Computed values

HfTi2N3 [I4/mmm], (001) plane strained biaxially by +2.25%, remaining dimensions unchanged by PET-MAD-S 1.6 (machine-learned potential) -> total energy per atom referenced to zero strain 19.62 meV atom⁻¹, half-trace of the in-plane stress tensor (compression negative) 12.68 GPa